compound & symmetry & functional & strongest infrared line wavenumber [cm-1] & IR intensity of the most intense mode [km/mol] & sum of IR intensities [km/mol] & highest polar LO phonon frequency [cm-1] \\
\hline
olivine MgNiO$_{4}$Si & - & r2SCAN+U and HSE06 & 880 & 644 & 4096 & 1061 \\
monoclinic Ag$_{2}$AsCr$_{2}$S$_{6}$ & C2/m & r2SCAN and PBEsol+U & 248 & 587 & 3131 & 396 \\